Calculated properties

The band of the Mg-O stretch of OH2 bonded to Mg (one mode per cell) at the reacting site before the step Mg-O-H* + HfCl4 → Mg-O-HfCl3* + HCl (earlier: MgCp2 binds at O-H and loses Cp as CpH, then H2O replaces the grafted group's Cp with OH, releasing CpH) on α-cristobalite SiO2(101) with 4.9 single silanols per nm² (1.6 nm² cell) was studied in DFT (PBEsol) (remark: not checked against measurements; other bonds also changed, which the equation doesn't show; less sure, as it couples to atoms that were held; rough, from few k-points), where its I$_{IR}$ per cell (in-plane, x + y) equals 2.1 km/mol.

The band of the Si-N stretch of NH2 bonded to Hf and Si (the lower in wavenumber of 2 such; one mode per cell) at the reacting site after the step N-H* + N-HfCl3* → (N)2HfCl2* + HCl (earlier: HfCl4 binds at N-H and loses Cl as HCl) on β-Si$_3$N$_4$(0001) (NH$_2$: 6.0 nm⁻², NH: 6.0 nm⁻²) (1.5 nm² cell) was studied in r2SCAN+rVV10 (remark: not checked against measurements; the product may have lower forms; less sure, as it couples to atoms that were held), where its out-of-plane IR intensity per cell equals 6.8 km/mol.

The band of the symmetric Mo-O stretch of O bonded to Mo (one mode per cell) at the reacting site before the step O-H* + O-MoO2Cl* → (O)2MoO2* + HCl (earlier: MoO2Cl2 binds at O-H and loses Cl as HCl) on (2×1)-reconstructed Si(100) surface with each dimer capped by one OH and one H and all OH on the same side of the row (1.2 nm² cell) was studied in rev-vdW-DF2 (remark: not checked against measurements), where its out-of-plane IR intensity per cell equals 21 km/mol.